Computed values

## non-crystalline In–Ga–Zn oxide with [In]:[Ga]:[Zn] = 1:4:1, O atom (bonded to 1 In and 2 Ga; 3.50 Å from the defect) at an O vacancy (charge +2; the missing O was bonded to 1 Ga and 2 Zn; nearest metals Ga at 2.2 Å, Zn at 2.4 Å, Zn at 2.6 Å, Ga at 3.2 Å and Ga at 3.5 Å)
r²SCAN results
remark: not checked against measurements; a learned potential made the glass; includes a lasting rearrangement of the glass; without the cell's charged background, about 0.2 eV higher per unit of positive charge; with the core hole its sign may differ
O 1s binding energy shift in the initial-state approximation, relative to the O mean in the pristine film: 0.25 eV
initial-state O 1s core-level shift (CLS) from the same atom's binding energy in the pristine structure: 0.05 eV

## amorphous Ga-Zn oxide (Ga:Zn = 1:2), O atom (bonded to 2 Ga and 1 Zn; 2.61 Å from the defect) at an O vacancy (charge 0; the missing O was bonded to 2 Ga and 2 Zn; nearest metals Ga at 1.5 Å, Zn at 1.5 Å, Ga at 1.9 Å, Zn at 2.9 Å and Ga at 3.5 Å)
r²SCAN results
remark: not checked against measurements; a learned potential made the glass; with the core hole its sign may differ
O 1s binding energy shift in the initial-state approximation, relative to the O mean in the pristine film: -0.03 eV
initial-state O 1s core-level shift (CLS) from the same atom's binding energy in the pristine structure: -0.14 eV

## non-crystalline In–Ga–Zn oxide with [In]:[Ga]:[Zn] = 2:1:2, O atom (bonded to 3 In and 1 Zn; 2.78 Å from the defect) at an O vacancy with one H 2.2 Å away (charge -1; as H on metal; the missing O was bonded to 3 In and 1 Ga; the metals nearest to the vacant site are Ga at 1.6 Å, In at 2.2 Å, In at 2.5 Å, In at 2.5 Å and Ga at 3.4 Å)
r²SCAN results
remark: not checked against measurements; a learned potential made the glass; it may ionize in a larger cell; metals trap two of the electrons, and in HSE06 such forms are almost never as stable as charge +1; without the cell's charged background, about 0.2 eV higher per unit of positive charge; with the core hole its sign may differ
O 1s binding energy shift in the initial-state approximation, relative to the O mean in the pristine film: 0.27 eV
initial-state O 1s core-level shift (CLS) from the same atom's binding energy in the pristine structure: 0.11 eV

## amorphous In-Ga oxide (In:Ga = 1:2), O atom (bonded to 1 In and 2 Ga; 3.13 Å from the defect) at interstitial H (charge -1; as a hydroxyl; nearest metals Ga at 2.5 Å, Ga at 2.6 Å, In at 2.6 Å, Ga at 2.8 Å and In at 2.8 Å)
r²SCAN results
remark: not checked against measurements; a learned potential made the glass; metals trap two of the electrons, and in HSE06 such forms are almost never as stable as charge +1; includes a lasting rearrangement of the glass; without the cell's charged background, about 0.2 eV higher per unit of positive charge; with the core hole its sign may differ
O 1s binding energy shift in the initial-state approximation, relative to the O mean in the pristine film: 0.45 eV
initial-state O 1s core-level shift (CLS) from the same atom's binding energy in the pristine structure: 0.01 eV

## amorphous InGaZnO4 (cooled at 3 K/ps), O atom (bonded to 1 In and 3 Zn; 3.03 Å from the defect) at an O vacancy with one H 3.6 Å away (charge -1; as H on metal; the missing O was bonded to 2 In and 1 Zn; the metals nearest to the vacant site are Zn at 1.4 Å, Ga at 1.5 Å, In at 2.4 Å, Zn at 2.9 Å and Zn at 3.5 Å)
r²SCAN results
remark: not checked against measurements; a learned potential made the glass; metals trap two of the electrons, and in HSE06 such forms are almost never as stable as charge +1; without the cell's charged background, about 0.2 eV higher per unit of positive charge; with the core hole its sign may differ
O 1s binding energy shift in the initial-state approximation, relative to the O mean in the pristine film: -0.14 eV
initial-state O 1s core-level shift (CLS) from the same atom's binding energy in the pristine structure: 0.15 eV

## amorphous indium-zinc oxide (2:1 In:Zn), O atom (bonded to 3 In and 1 Zn; 3.13 Å from the defect) at an O vacancy with one H 3.3 Å away (charge -1; as H on metal; the missing O was bonded to 3 In and 1 Zn; the metals nearest to the vacant site are In at 1.8 Å, In at 1.9 Å, In at 2.0 Å, In at 3.4 Å and In at 3.5 Å)
r²SCAN results
remark: not checked against measurements; a learned potential made the glass; metals trap two of the electrons, and in HSE06 such forms are almost never as stable as charge +1; without the cell's charged background, about 0.2 eV higher per unit of positive charge; with the core hole its sign may differ
O 1s binding energy shift in the initial-state approximation, relative to the O mean in the pristine film: 0.30 eV
initial-state O 1s core-level shift (CLS) from the same atom's binding energy in the pristine structure: 0.17 eV

## non-crystalline In–Ga–Zn oxide with [In]:[Ga]:[Zn] = 3:1:1, O atom (neighbours Ga at 1.85 Å (which has 4 O), In at 2.11 Å (6 O), In at 2.19 Å (4 O); 2.78 Å from the defect) at interstitial H (charge -1; as H on metal; nearest metals In at 1.8 Å, In at 1.9 Å, In at 3.1 Å, In at 3.3 Å and Ga at 3.4 Å)
r²SCAN results
remark: not checked against measurements; a learned potential made the glass; usually not the lowest form at this charge; without the cell's charged background, about 0.2 eV higher per unit of positive charge; with the core hole its sign may differ
O 1s binding energy shift in the initial-state approximation, relative to the O mean in the pristine film: -0.28 eV
initial-state O 1s core-level shift (CLS) from the same atom's binding energy in the pristine structure: -0.50 eV

## non-crystalline In–Ga–Zn oxide with [In]:[Ga]:[Zn] = 3:2:1, O atom (bonded to 2 Ga and 1 Zn; 3.53 Å from the defect) at an O vacancy holding one H (charge -1; as H on metal; the missing O was bonded to 2 In, 1 Ga and 1 Zn; nearest metals Ga at 1.6 Å, In at 2.1 Å, In at 2.2 Å, Zn at 2.9 Å and Zn at 3.0 Å)
r²SCAN results
remark: not checked against measurements; a learned potential made the glass; it may ionize in a larger cell; metals trap two of the electrons, and in HSE06 such forms are almost never as stable as charge +1; without the cell's charged background, about 0.2 eV higher per unit of positive charge; with the core hole its sign may differ
O 1s binding energy shift in the initial-state approximation, relative to the O mean in the pristine film: 0.35 eV
initial-state O 1s core-level shift (CLS) from the same atom's binding energy in the pristine structure: -0.10 eV